Calculated properties

[ωB97M-V//ωB97X-D3(BJ)] gaseous GeH2(C2H4), name: (ethylene)dihydridogermanium (remark: not checked against measurements): vertical IP = 8.30 eV, IP_ad = 7.80 eV, adiabatic EA (anion rearranges during geometry optimization) = 0.41 eV, vertical detachment energy of the rearranged anion = 1.30 eV
[PBE0-D3(BJ)//ωB97X-D3(BJ)] gaseous NiCl2, name: nickel dichloride (remark: not checked against measurements): vertical IP = 11.06 eV, electron affinity at the fixed neutral geometry = 2.79 eV, EA (adiabatic) = 2.83 eV, anion vertical electron detachment energy (VEDE) = 2.97 eV